Computed values

crystal; symmetry; case; functional; remark; result
WMoCSi; Pmm2; N substituting for C, under +0.5% of biaxial strain in the (100) plane (on the ordered crystal's own axes), 12.5% N; PBE; -; density of states within about 0.4 eV of the Fermi level 0.460 states/eV per atom
NiSb2; Pnnm; Bi substituting for Sb, 1 in 16; MS2; -; density of states within about 0.4 eV of the Fermi level 0.439 states/eV per atom
R8 Ge; R-3; neutral Ge vacancy (site 1 of 2), under +1% of biaxial strain in the (0001) plane, 32-atom cell; PBE; -; density of states within about 0.4 eV of the Fermi level 0.260 states/eV per atom
ZnIn₃Se₃S; Pm3̄m; -; LDA; -; "density of states within about 0.4 eV of the Fermi level 0.316 states/eV per atom; highest zone-centre vibration of the computed cell 192.8 cm⁻¹"
SiSn; I-4m2; -; PBE; -; density of states within about 0.4 eV of the Fermi level 0.149 states/eV per atom
CSi7; Amm2; neutral Si-on-C antisite, 32-atom cell; LDA; -; density of states within about 0.4 eV of the Fermi level 0.081 states/eV per atom
TaSn₄S₁₀; P3̄m1; neutral Va_S (site 3 of 5), supercell size: 45 atoms; optB88-vdW; -; density of states within about 0.4 eV of the Fermi level 0.275 states/eV per atom
MgAg; R3̄m; -; PBE; -; density of states within about 0.4 eV of the Fermi level 0.310 states/eV per atom
Ni₂B; I4/mcm; Ga_B, 25% Ga substitution; LDA; -; density of states within about 0.4 eV of the Fermi level 0.707 states/eV per atom
TaWSe4; P-6m2; Te substituting for Se (next to 3 Ta), 1 in 16; LDA; -; density of states within about 0.4 eV of the Fermi level 0.371 states/eV per atom
MoTe₂; -; isolated sheet; revPBE; -; density of states within about 0.4 eV of the Fermi level 0.289 states/eV per atom
CrMnO₄; Cmmm; Cl_O (next to 1 Cr and 2 Mn), 1-in-16 replacement; PBEsol; -; "density of states within about 0.4 eV of the Fermi level 0.353 states/eV per atom; spin polarisation near the Fermi level -68.69 %; net spin moment of the cell 2.943 μB; largest spin moment on one atom 2.141 μB"
InB₃Sb₄; Pmm2; -; PBE+D3(BJ); -; density of states within about 0.4 eV of the Fermi level 0.156 states/eV per atom
W2Mo2GeSi7; Pm; neutral Ge-on-Mo antisite (site 2 of 2), 24-atom cell; PBEsol; -; density of states within about 0.4 eV of the Fermi level 0.302 states/eV per atom
TaNb₂Si₉C₁₂; P31m; -; GFN1-xTB (tight binding); -; "density of states within about 0.4 eV of the Fermi level 0.415 states/eV per atom; energy of mixing from TaSi3C4 and NbSi3C4 in the P3m1 structure -9.959 meV/atom"
La₂GaAl₂As; Imm2; neutral As_Ga, supercell size: 30 atoms; r2SCAN; -; density of states within about 0.4 eV of the Fermi level 0.351 states/eV per atom
β-tin Si; I41/amd; -; PBE; -; density of states within about 0.4 eV of the Fermi level 0.393 states/eV per atom
Ba₂Pd₄BiAs₃; I4mm; Cu_Pd, 25% Cu substitution; TPSS; -; density of states within about 0.4 eV of the Fermi level 0.353 states/eV per atom
Ca3AuN; Pm-3m; C substituting for N, 14.3% C; AM05; -; density of states within about 0.4 eV of the Fermi level 0.530 states/eV per atom
TiVCo₄Sn₂; P4/mmm; -; PBEsol; -; "density of states within about 0.4 eV of the Fermi level 0.909 states/eV per atom; spin polarisation near the Fermi level 4.67 %; largest spin moment on one atom 0.995 μB; energy of mixing from VCo2Sn and TiCo2Sn in the Fm-3m structure 0.030 meV/atom"
Ru2Al3; I4/mmm; Pb substituting for Al (next to 9 Al and 5 Ru), 1 in 15; LDA; -; density of states within about 0.4 eV of the Fermi level 0.315 states/eV per atom
Co₂Cu; P3̄m1; -; PBEsol; -; "density of states within about 0.4 eV of the Fermi level 0.917 states/eV per atom; spin polarisation near the Fermi level -53.30 %; largest spin moment on one atom 1.580 μB"
TiSnS₂Se₂; P2/m; -; PBE+D3(BJ); -; density of states within about 0.4 eV of the Fermi level 0.295 states/eV per atom
L12 Pt3In; Pm-3m; Ga substituting for In, 1 in 8; PBEsol; -; density of states within about 0.4 eV of the Fermi level 0.651 states/eV per atom
VPtSi; F4̄3m; neutral Va_V, supercell size: 24 atoms; rev-vdW-DF2; -; "density of states within about 0.4 eV of the Fermi level 0.726 states/eV per atom; spin polarisation near the Fermi level 43.76 %; net spin moment of the cell 2.787 μB; largest spin moment on one atom 0.488 μB"
Si₅C₃Ge₂; Imm2; Ga_Si (site 3 of 3), 20% Ga substitution; optB86b-vdW; doubtful; density of states within about 0.4 eV of the Fermi level 0.080 states/eV per atom
In₂GaSb₃; P3m1; neutral In_Ga, supercell size: 24 atoms; PBEsol; doubtful; density of states within about 0.4 eV of the Fermi level 0.050 states/eV per atom
Au₂Ag₃Pd₃In₂; Pm; -; PBE; -; density of states within about 0.4 eV of the Fermi level 0.322 states/eV per atom
TaMoSe₃Te; P3m1; vanadium on the Ta site, 1-in-4 replacement; PBE+D3(BJ); doubtful: the cells may differ in a second way, such as a distortion that only some of them made, so their differences needn't come from the stated change; density of states within about 0.4 eV of the Fermi level 0.363 states/eV per atom
Ca₄InBi; P4mm; -; WC; doubtful; density of states within about 0.4 eV of the Fermi level 0.686 states/eV per atom
W₂Mo₃Si₃; C2/c; Al_Si (next to 4 Mo, 2 Si and 4 W), 1-in-12 replacement; r2SCAN; -; density of states within about 0.4 eV of the Fermi level 0.541 states/eV per atom
NbWSSe₃; P3m1; As_Se (site 3 of 6), 4.17% As substitution; optB88-vdW; doubtful: the cells may differ in a second way, such as a distortion that only some of them made, so their differences needn't come from the stated change; density of states within about 0.4 eV of the Fermi level 0.487 states/eV per atom